First-principles data

formula	symmetry	method	result
Nb3Ti2Zn2	C2/m	r2SCAN meta-GGA	average QTAIM charge of Ti 0.94 e; average QTAIM charge of Nb -0.14 e; average QTAIM charge of Zn -0.73 e
Ba2Hf3Se8	C2/m	r2SCAN+rVV10	average QTAIM charge of Ba 1.48 e; average QTAIM charge of Hf 2.13 e; average QTAIM charge of Se -1.17 e
CKNO	R3m	r2SCAN meta-GGA	average QTAIM charge of K 0.89 e; average QTAIM charge of C 1.95 e; average QTAIM charge of O -1.32 e; average QTAIM charge of N -1.52 e
GaIrMnRh	F-43m	r2SCAN meta-GGA	average QTAIM charge of Mn 0.94 e; average QTAIM charge of Rh -0.56 e; average QTAIM charge of Ir -1.07 e; average QTAIM charge of Ga 0.68 e
La2AgO2	I4/mmm	r2SCAN meta-GGA	average QTAIM charge of Ag -1.13 e; average QTAIM charge of La 1.93 e; average QTAIM charge of O -1.36 e
Cl6LiPbSm	P-31c	r2SCAN+rVV10	average QTAIM charge of Li 0.92 e; average QTAIM charge of Pb 1.39 e; average QTAIM charge of Sm 2.14 e; average QTAIM charge of Cl -0.74 e
C13H12CrO5	P-1	r2SCAN+rVV10	average QTAIM charge of Cr 1.19 e; average QTAIM charge of H 0.08 e; average QTAIM charge of C 0.29 e; average QTAIM charge of O -1.18 e
Ni2HTeO6	P1	r2SCAN+U	average QTAIM charge of Ni 1.44 e; average QTAIM charge of H 0.63 e; average QTAIM charge of Te 3.37 e; average QTAIM charge of O -1.15 e
BaCs4O18P6	P31c	r2SCAN meta-GGA	average QTAIM charge of Cs 0.91 e; average QTAIM charge of Ba 1.75 e; average QTAIM charge of P 3.84 e; average QTAIM charge of O -1.58 e
BaNi2P2Sr	P-3m1	r2SCAN meta-GGA	average QTAIM charge of Ba 1.23 e; average QTAIM charge of Sr 1.39 e; average QTAIM charge of Ni -0.20 e; average QTAIM charge of P -1.11 e
AlCa2O6V	C2/m	r2SCAN meta-GGA	average QTAIM charge of Ca 1.61 e; average QTAIM charge of Al 2.60 e; average QTAIM charge of V 2.39 e; average QTAIM charge of O -1.37 e
Ag4Mg2Zn3	C2/m	r2SCAN meta-GGA	average QTAIM charge of Mg 1.58 e; average QTAIM charge of Ag -0.76 e; average QTAIM charge of Zn -0.04 e